Li₄CuBr₅ (space group R3m) was studied in PBEsol, where its K0 equals 25 GPa. Within SevenNet-l3i5 (machine-learned potential), PbGe₂Si₂ (space group R3m) is found to have a K0 of 52 GPa.